First-principles data

Ca4F3LiN2 (space group C2/m); r²SCAN; ν_NQR(⁷Li) 0.364 MHz; CQ(⁷Li) 0.729 MHz
CuGaGe2P4 (space group I-4); HSE06; calculated direct gap Eg^dir 1.61 eV; theoretical density 4.29 g cm⁻³; energy relative to competing phases -14 meV per atom
MoBeB (space group P-6m2); linear response in PBEsol; λ 0.27
CuBeF4 (space group P21/c); r²SCAN+rVV10 (remark: the magnetic order is undecided); net magnetic moment μ 0.0 μB per atom
Li2MgPo4Si (space group I-4); r²SCAN; theoretical density 5.52 g cm⁻³; energy relative to competing phases 70 meV per atom; cohesive energy per atom 2.79 eV atom⁻¹
AgP2ScSe6 (space group P-31c); HSE06+D3; net magnetic moment μ 0.0 μB per atom
Na2TiO3 (space group P-1); r²SCAN; theoretical density 3.60 g cm⁻³; cohesive energy per atom 5.22 eV atom⁻¹ [observed: Na2TiO3 (phase not stated): density = 3.19 g/cm³]
In2Pd3Zn (space group P-3m1); r²SCAN; solar absorption efficiency of a flat surface 25 %; Q_LSP (−ε′/ε″) at 633 nm 2.81; R at 633 nm 80 %; luminous transmittance in daylight (10 nm film) 66 %; ΔR between polarizations at 633 nm 1 points; ratio of the second-largest to the largest principal plasma energy 0.99